Crystal; Symmetry; Theory; Remark; Enthalpy of mixing ΔH_mix with respect to pure C2221 selenium and C2221 sulfur [meV per atom]
S1 Se3; P1; r²SCAN+D3(BJ); -; 14.99
S5 Se3; P1; PBEsol+D3; doubtful: it includes the strain energy of another functional's geometry; 23.50